First-principles data

When ordered Ge1.5SnSi0.5N4 (C2) is calculated with PET-MAD-S 1.6 (machine-learned potential), the Voigt–Reuss–Hill shear modulus is 89.20 GPa, the Hill-averaged Young's modulus is 230.5 GPa, the highest zone-center phonon frequency of the computed cell is 863.9 cm^-1, the Ge3Si3N8–Ge3Sn3N8 mixing energy (C2 endmembers as reference) is 3.397 meV per atom, the Poisson's ratio (Voigt–Reuss–Hill average) is 0.292 and the Vickers hardness HV from an empirical formula is 13.47 GPa.

When rock-salt hafnium carbide(110) (11.5 Å thin film) is calculated with PW91, the theoretical E_gap is 0.00 eV.

When VScSi2(100) (Pmn2_1) (7.2 Å thin film) is calculated with GGA-PBE, the γ_surf is 1.68 J m-2.

We ran MACE-MPA-0 (machine-learned potential) on ZnCd2S2Se (I-4m2) and found that its ΔHf is -0.67 eV/atom.